DFT results

Q: What does revTPSS give for Sc₂InAuSe₄ (P2/m) (remark: doubtful: it includes the strain energy of another functional's geometry)?
A: The E_form is -1.00 eV per atom.

Task: estimate the hybrid DFT (HSE06) result for CrSnO2 (P63/mmc) (spins up-up-down-down).
Answer: total magnetic moment per atom 0.00 μB/atom

Task: estimate the DFT (r2SCAN) result for Pd₂AuTl (P4₂/mmc).
Answer: atomic volume 17.4 Å³/atom

Task: estimate the PET-MAD-S 1.6 (machine-learned potential) result for Zn₂Pd₆B (Fm3̄m) (with the lattice vectors of Mg₂Pd₆B).
Answer: Voigt–Reuss–Hill shear modulus 48.90 GPa, polycrystalline Young's modulus (Hill) 129.7 GPa, stiffness matrix element C11 181.3 GPa, stiffness matrix element C12 96.38 GPa, stiffness matrix element C44 53.75 GPa and Poisson's ratio ν_H in the Hill approximation 0.327

Q: What does hybrid DFT (HSE06) give for Mo₂CrMn₃ (R3̄m)?
A: The atomic volume is 12.1 Å³/atom.

Q: What does BLYP give for Hf₂CN (C2/m)?
A: The electronic density of states near the Fermi level (within about 0.2 eV) is 0.230 states/eV per atom.

Task: estimate the PBEsol+DMFT result for Hf₃Co₈Cu (R3m).
Answer: maximum long-time d-shell magnetic moment in the paramagnetic phase 0.409 μB, max. d-shell μ_inst 1.499 μB and m*/m_band 1.592

Q: What does DFT (PBEsol) give for WMo₃ (P2/m)?
A: The frequency of the lowest Γ-point optical mode (negative values denote imaginary frequencies) is 140.7 cm⁻¹.

Q: What does LDA+U give for Cs₂LiRhF₆ (P3̄m1)?
A: The atomic volume is 15.4 Å³/atom.

Q: What does hybrid DFT (HSE06) give for SrMgAl4 (F-43m)?
A: The electronic density of states near the Fermi level (within about 0.2 eV) is 0.434 states/eV per atom.

Task: estimate the DFT (r2SCAN) result for Hf₃Si₃N₈ (C2).
Answer: calculated bandgap 2.23 eV

Task: estimate the DFT (r2SCAN) result for Sn₃Si₂C₃ (Fmm2) (remark: doubtful: it relaxed to a cell whose proportions differ from the given one's by over 8%).
Answer: atomic volume 17.6 Å³/atom

Task: estimate the DFT (PBEsol) result for Re₃Si (Fm3̄m).
Answer: stiffness matrix element C44 55.43 GPa, Poisson's ratio ν_H in the Hill approximation 0.428, longitudinal sound speed in the polycrystalline material 4.790 km s⁻¹, S-wave velocity of the polycrystalline material 1.703 km s⁻¹ and θ_D from the mean sound velocity 239.3 K

Task: estimate the PET-OMat-S+D3(BJ) (machine-learned potential) result for GeC (R3m).
Answer: atomic volume 11.9 Å³/atom

Task: estimate the DFT-LDA result for KNbS₃ (Amm2) (-3.6% axial strain in the [001] direction).
Answer: atomic volume 21.7 Å³/atom

Task: estimate the rev-vdW-DF2 result for SnGe₂Br₆ (C2/m).
Answer: strong-absorption onset (α = 10 μm⁻¹) 2.969 eV, R(589 nm) 23.92 %, index of refraction at 589 nm 2.914, absorption index k at 589 nm 0.033, index of refraction at 193 nm 0.588 and absorption index k at 193 nm 1.901

Q: What does PET-OMat-S (machine-learned potential) give for Sn₃Ge₂SiN₈ (R3m) (-0.5% axial strain in the [11̄00] direction)?
A: The atomic volume is 11.5 Å³/atom.

Task: estimate the DFT (PBEsol) result for Ta3W2Mo3 (Imm2).
Answer: E_form -0.09 eV per atom

Q: What does hybrid DFT (HSE06) give for Pb₃HgSe₄ (P4/mmm)?
A: The calculated bandgap is 0.00 eV.

Task: estimate the MACE-MPA-0 (machine-learned potential) result for Ti2FeIr2CuGa2 (P-4m2) (-0.5% biaxial strain in the (001) plane).
Answer: atomic volume 13.7 Å³/atom

Q: What does DFT-LDA give for Ru₂CoPtNi₂ (P4mm)?
A: The frequency of the lowest Γ-point optical mode (negative values denote imaginary frequencies) is 91.89 cm⁻¹.

Q: What does TASK give for TiNi₂Si₆ (Immm)?
A: The electronic density of states near the Fermi level (within about 0.2 eV) is 0.367 states/eV per atom.

Q: What does hybrid DFT (HSE06) give for cubic GeTe (Fm3̄m) (under an applied pressure of 2 GPa) (remark: doubtful)?
A: The calculated lowest direct band-gap energy E_dir is 0.309 eV.

Task: estimate the DFT (PBEsol) result for BaMgZn2 (R3m) (+2% uniaxial strain along [0001]).
Answer: atomic volume 26.8 Å³/atom

Q: What does WC give for RhCoAl₂ (Pm3̄m)?
A: The calculated bandgap is 0.00 eV.

Q: What does AM05 give for InGa₂Sb₃As₆ (P3m1) (with the lattice vectors of InGa₂Al₃As₆)?
A: The electronic density of states near the Fermi level (within about 0.4 eV) is 0.394 states/eV per atom.

Task: estimate the MEAM (force field) result for D03 Fe₃Al (-2.4% axial strain in the [111] direction).
Answer: atomic volume 11.8 Å³/atom

Q: What does DFT (PBEsol) give for Ti₂Nb₃Cu₅ (P4/mmm)?
A: The electronic density of states near the Fermi level (within about 0.2 eV) is 0.970 states/eV per atom.

Task: estimate the GAM result for Ta₂GaC MAX phase (P6₃/mmc) (-1% biaxial strain parallel to (0001)).
Answer: atomic volume 13.9 Å³/atom

Task: estimate the hybrid DFT (HSE06) result for IrBiS (P2₁3) (-3.6% axial strain in the [001] direction).
Answer: calculated bandgap 1.43 eV

Q: What does optB88-vdW give for TiNi₄Al₅ (P4/mmm) (-2% biaxial strain parallel to (001))?
A: The electronic density of states near the Fermi level (within about 0.2 eV) is 0.496 states/eV per atom.

Task: estimate the vdW-DF-cx result for IrCo8 (I4/mmm) (remark: doubtful: it includes the strain energy of another functional's geometry).
Answer: E_form 0.04 eV per atom